According to vdW-DF-cx, Ni₈PtFe₂Mn (P4mm) (remark: doubtful: it includes the strain energy of another functional's geometry) has an energy of formation of -0.09 eV/atom.